We ran r²SCAN+rVV10 on Ca3AsP in P21/c (at 600 K) and found that its frequency below which heat is carried in 100 nm grains (50%) is 57 cm-1 and its frequency below which heat is carried in 100 nm grains (90%) is 188 cm-1.
When K$_2$CdP$_2$O$_7$ in C2/c, No. 15 is calculated with DFT-r2SCAN, the mean on site force constant (K) is 45 N/m, the mean on site force constant (Cd) is 135 N/m, the mean on site force constant (P) is 1010 N/m and the mean on site force constant (O) is 339 N/m.
We ran DFT-r2SCAN on Zn$_2$InCr$_3$S$_8$ in R-3m, No. 166 and found that its vibrational free energy (50 K) is 43 meV/atom, its vibrational free energy (100 K) is 41 meV/atom, its vibrational free energy (200 K) is 28 meV/atom, its vibrational free energy (298 K) is 6 meV/atom, its vibrational free energy (600 K) is -103 meV/atom and its vibrational free energy (1000 K) is -306 meV/atom.
We ran HSE06 + spin-orbit coupling on Hg$_3$BeTe$_4$ in P-43m, No. 215 and found that its undoped Seebeck coefficient (600 K) is -398 μV/K and its undoped Seebeck coefficient (900 K) is -258 μV/K.